Calculated properties

[DFT-r2SCAN] tetragonal Ba4SnH10 (barium tin hydride) (I4/m, tetragonal): energy of formation = -0.32 eV/atom
[rev-vdW-DF2] trigonal Sr2Al2Te5 (strontium aluminum telluride) (P-3m1, trigonal): volume = 35.2 Å³/atom
[DFT-HSE06] rhombohedral Zr2Au2C (zirconium gold carbide) (R-3m, rhombohedral), using the Ti2Au2C cell parameters: bulk modulus = 273 GPa
[DFT-PBEsol] YPt2B2C (I4/mmm): energy of formation = -0.65 eV/atom